Computed values

orthorhombic HfTaNi4Si4 (space group #65), at 20 GPa by r²SCAN → lowest optical phonon at the zone centre (negative if imaginary) 109.8 cm⁻¹